{"formula": "bare C54-TiSi2(001)", "case": "C atom (bonded to O and S, and to Si and Ti of the surface) of intact adsorbed COS, coverage 0.64 per nm²", "xc": "PBEsol ΔSCF on r2SCAN+rVV10 geometries", "remark": "its lab check passed, but had no case like this; the thin slab distorts; the surface is metastable, as it has a lower form; partly dissociated, with a bond stretched by over 18%", "core-level C 1s binding energy (from the Fermi level, calibrated to one measured line) [eV]": 285.21}
{"formula": "clean c-TaN(100) with a distorted structure", "case": "C atom (bonded to 3 H and Ga) of intact adsorbed GaMe3, coverage 0.65 per nm²", "xc": "RPBE ΔSCF on r2SCAN+rVV10 geometries", "remark": "its lab check passed, but had no case like this; the thin slab distorts; the surface is metastable, as it has a lower form; the slab is probably too thin, so it may be 0.4 eV off", "core-level C 1s binding energy (from the Fermi level, calibrated to one measured line) [eV]": 284.52}
{"formula": "clean (-111) face of HfO₂ in the monoclinic phase", "case": "C atom (in C9H21O3Ti; bonded to H, O and 2 C; one of 3 alike) of the adsorbed product of the step Ti(OiPr)4 → Ti(OiPr)3* + OiPr*, coverage 0.76 per nm²", "xc": "HSE06 ΔSCF on r2SCAN+rVV10 geometries", "remark": "its lab check passed, but had no case like this; the product may have lower forms", "core-level C 1s binding energy (from the vacuum level of the adsorbate-free surface, calibrated to one measured line) [eV]": 291.85}
{"formula": "bare β-Si3N4(0001)", "case": "C atom (in C2F2; bonded to F and C, and to N of the surface) of reacted hexafluorobutadiene (split into C2F3 (on N and Si), C2F2 (on N and Si) and F (on Si)), coverage 0.67 per nm²", "xc": "HSE06 ΔSCF on r2SCAN+rVV10 geometries", "remark": "its lab check passed, but had no case like this; the surface is metastable, as it has a lower form; other products may be lower", "core-level C 1s binding energy (from the vacuum level of the adsorbate-free surface, calibrated to one measured line) [eV]": 293.37}